compound & space group & case & functional & remark & lattice thermal conductivity reduction at 300 K [%] & 1/κ$_{defective}$ − 1/κ$_{pristine}$ at 300 K [m K/kW] \\
\hline
4H-SiC & P63mc & Bi on C's site, 4H polytype, hexagonal (h) C site, charge +1, no free-carrier scattering, 1e20 defects/cm³, averaged over directions & HSE06 (partly with r2SCAN force constants) + T-matrix and Boltzmann transport & the same calculation in r2SCAN missed its lab check on dopants that give free carriers; the defect's scattering is probably a little low; from a small supercell, whose images affect the defect strongly & 73 & 5.8 \\